Computed values

1. HfTiVTa2C5 (space group Pm, monoclinic): r2SCAN+SOC (remark: doubtful: it includes the strain energy of another functional's geometry) energy of mixing from Ti2VTa2C5 and Hf2VTa2C5 in the R3m structure 11.12 meV/atom